Computed values

r²SCAN-D4/SMD//B3LYP-D4 predicts that the aqueous Al(OH)2(H2O)-NH2 + OH⁻ reaction (Al–N cleavage, AlN cluster model) (3 further explicit waters, etchant at 1 mol/L, hydrolysis) (remark: this method missed its lab check; the metal has fewer neighbors than in many solids, so may react far more easily than its film; the metal may hold too few waters; ωB97M-V's barriers on metals are below measured ones) has a free energy of activation ΔG_act (25 °C, max. rise from reactants or any prior minimum) of 7.4 kJ/mol and a log10 of the pseudo-first-order Eyring rate constant per bond in s⁻¹ at 25 °C and 1 mol/L etchant of 11.5.

PBE0-D3(BJ)/SMD//B3LYP-D4 predicts that aqueous scission of the Si-Si bond in SiH(OH)-Si by HF together with H3O⁺ on the edge of a 10-atom silicon cage terminated with H, a cluster model of Si (100) (3 further explicit waters, etchant at 1 mol/L, its parts already together, associative path) (remark: this method missed its lab check) has a free energy of activation ΔG_act (25 °C, max. rise from reactants or any prior minimum) of 102.7 kJ/mol and a lg(k/s⁻¹) per bond from Eyring theory at 25 °C and c(preassociated etchant) = 1 mol/L of -5.2.

ωB97M-V/C-PCM//B3LYP-D4 predicts that the aqueous cleavage of the Si-O bond of Si(OSiH3)2(OH)-OSiH3 (a cluster model of SiO2) by H3PO4 with H3O⁺ (3 further explicit waters, etchant at 1 mol/L, its parts already together, an alternative to the lowest path found, associative path) (remark: this method missed its lab check) has a free energy of activation ΔG_act (25 °C, max. rise from reactants or any prior minimum) of 83.0 kJ/mol.

r²SCAN-D4/SMD//B3LYP-D4 gives Ge-Ge bond cleavage in GeH2(OH)-GeH3 (a cluster model of germanium) by NH2O⁻ in aqueous solution (3 further explicit waters, etchant at 1 mol/L, associative path) (remark: this method missed its lab check; ωB97M-V's barriers for Ge and SiGe are far above those from measured etch rates) a free energy of activation ΔG_act (25 °C, max. rise from reactants or any prior minimum) of 64.9 kJ/mol and a log10 of the pseudo-first-order Eyring rate constant per bond in s⁻¹ at 25 °C and 1 mol/L etchant of 1.4.

ωB97M-V/SMD//B3LYP-D4 gives the oxidation of the Si-Si bond in the silicon cluster model SiF3-SiH3 by aqueous H2O2/HCl (3 further explicit waters, etchant at 1 mol/L, its parts already together, multistep oxidation) (remark: this method missed its lab check) a free energy of activation ΔG_act (25 °C, max. rise from reactants or any prior minimum) of 64.1 kJ/mol and a lg(k/s⁻¹) per bond from Eyring theory at 25 °C and c(preassociated etchant) = 1 mol/L of 1.6.

PBE0-D3(BJ)/SMD//B3LYP-D4 gives the aqueous ScCl2(H2O)-NHSc(OH)2(H2O) + HF2⁻ reaction (Sc–N cleavage, ScN cluster model) (3 further explicit waters, etchant at 1 mol/L, a path on which the metal first binds the new group) (remark: this method missed its lab check; rough, as its top isn't a saddle; the metal has fewer neighbors than in many solids, so may react far more easily than its film; the metal may hold too few waters; ωB97M-V's barriers on metals are below measured ones; forms with a further bridge, which can be much lower, were left out) a free energy of activation ΔG_act (25 °C, max. rise from reactants or any prior minimum) of 50.3 kJ/mol and a log10 of the pseudo-first-order Eyring rate constant per bond in s⁻¹ at 25 °C and 1 mol/L etchant of 4.0.

ωB97M-V/SMD//B3LYP-D4 predicts that Si–Ge bond cleavage in SiH2(GeH3)-GeH3 (a cluster model of SiGe) by F⁻ in aqueous solution (2 further explicit waters, etchant at 1 mol/L, an alternative to the lowest path found, associative path) (remark: this method missed its lab check; rough, as a constrained structure stands in for a saddle; ωB97M-V's barriers for Ge and SiGe are far above those from measured etch rates) has a free energy of activation ΔG_act (25 °C, max. rise from reactants or any prior minimum) of 65.2 kJ/mol.

PBE0-D3(BJ)/SMD//B3LYP-D4 predicts that the GeH2(GeH3)-GeH3 + H2O2 reaction in water (Ge–Ge bond oxidation, Ge cluster model) (4 further explicit waters, etchant at 1 mol/L, one-step oxidation) (remark: this method missed its lab check; another saddle is lower in this method; ωB97M-V's barriers for Ge and SiGe are far above those from measured etch rates) has a free energy of activation ΔG_act (25 °C, max. rise from reactants or any prior minimum) of 155.7 kJ/mol and a log10 of the pseudo-first-order Eyring rate constant per bond in s⁻¹ at 25 °C and 1 mol/L etchant of -14.5.

PBE0-D3(BJ)/SMD//B3LYP-D4 gives the aqueous SiH2(GeH3)-GeH3 + OH⁻ reaction (Si–Ge cleavage, SiGe cluster model) (no further explicit waters, etchant at 1 mol/L, associative path) (remark: this method missed its lab check; with so few waters the barrier may be far off; ωB97M-V's barriers for Ge and SiGe are far above those from measured etch rates) a free energy of activation ΔG_act (25 °C, max. rise from reactants or any prior minimum) of 31.4 kJ/mol and a log10 of the pseudo-first-order Eyring rate constant per bond in s⁻¹ at 25 °C and 1 mol/L etchant of 7.3.

ωB97M-V/C-PCM//B3LYP-D4 predicts that the hydrolysis of a silicon nitride cage cluster (Si4(NH)6, SiH-NH at the reacting corner, H at the others) at that corner's Si–N bond in water with assistance from H3PO4 (3 further explicit waters, etchant at 1 mol/L, an alternative to the lowest path found, associative path) (remark: this method missed its lab check; ωB97M-V's Si-N barriers are far below those from measured etch rates) has a free energy of activation ΔG_act (25 °C, max. rise from reactants or any prior minimum) of 25.7 kJ/mol.

ωB97M-V/SMD//B3LYP-D4 predicts that the aqueous cleavage of the Si-O bond of Si(OH)3-OAl(OH)3⁻ (a cluster model of a silicate of Al) by acid hydrolysis with H3O⁺ (3 further explicit waters, etchant at 1 mol/L, an alternative to the lowest path found, associative path) (remark: this method missed its lab check; the metal has fewer neighbors than in many solids, so may react far more easily than its film; the metal may hold too few waters; forms with a further bridge, which can be much lower, were left out) has a free energy of activation ΔG_act (25 °C, max. rise from reactants or any prior minimum) of 85.8 kJ/mol.

LC-ωPBE-D3(BJ)/SMD//B3LYP-D4 gives Sc–O bond cleavage in Sc(OH)F(H2O)-OSc(OH)2(H2O) (a cluster model of Sc2O3) by F⁻ in aqueous solution (3 further explicit waters, etchant at 1 mol/L, a path on which the metal first binds the new group) (remark: this method missed its lab check; the metal has fewer neighbors than in many solids, so may react far more easily than its film; the metal may hold too few waters; ωB97M-V's barriers on metals are below measured ones; forms with a further bridge, which can be much lower, were left out) a free energy of activation ΔG_act (25 °C, max. rise from reactants or any prior minimum) of 41.1 kJ/mol and a log10 of the pseudo-first-order Eyring rate constant per bond in s⁻¹ at 25 °C and 1 mol/L etchant of 5.6.

ωB97M-V/SMD//B3LYP-D4 gives Ge silicate Ge-O scission by HF with H3O⁺ (aqueous, cluster model GeF3-OSi(OH)3) (3 further explicit waters, etchant at 1 mol/L, its parts already together, an alternative to the lowest path found, associative path) (remark: this method missed its lab check; rough, as a constrained structure stands in for a saddle) a free energy of activation ΔG_act (25 °C, max. rise from reactants or any prior minimum) of 40.1 kJ/mol.

ωB97M-V/C-PCM//B3LYP-D4 predicts that the reaction of the F⁻ anion with the silicon nitride model compound SiF3-N(SiH3)2 to break the Si–N bond under aqueous conditions (no further explicit waters, etchant at 1 mol/L, associative path) (remark: this method missed its lab check; rough, as its top isn't a saddle; with so few waters the barrier may be far off; ωB97M-V's Si-N barriers are far below those from measured etch rates) has a free energy of activation ΔG_act (25 °C, max. rise from reactants or any prior minimum) of 164.8 kJ/mol and a log10 of the pseudo-first-order Eyring rate constant per bond in s⁻¹ at 25 °C and 1 mol/L etchant of -16.1.

ωB97M-V/C-PCM//B3LYP-D4 predicts that HF-induced Hf–O bond scission in HfF3-OSi(OH)3 (a cluster representing hafnium silicate) in water (3 further explicit waters, etchant at 1 mol/L, a path on which the metal first binds the new group) (remark: this method missed its lab check; the metal has fewer neighbors than in many solids, so may react far more easily than its film; the metal may hold too few waters; ωB97M-V's barriers on metals are below measured ones; forms with a further bridge, which can be much lower, were left out) has a free energy of activation ΔG_act (25 °C, max. rise from reactants or any prior minimum) of 23.6 kJ/mol and a log10 of the pseudo-first-order Eyring rate constant per bond in s⁻¹ at 25 °C and 1 mol/L etchant of 8.7.

r²SCAN-D4/SMD//B3LYP-D4 predicts that the Si(SiH3)2(OH)-H cluster (silicon model) with its Si-H bond oxidized by peracetic acid and HF in aqueous solution (3 further explicit waters, etchant at 1 mol/L, its parts already together, an alternative to the lowest path found, one-step oxidation) (remark: this method missed its lab check) has a free energy of activation ΔG_act (25 °C, max. rise from reactants or any prior minimum) of 62.0 kJ/mol.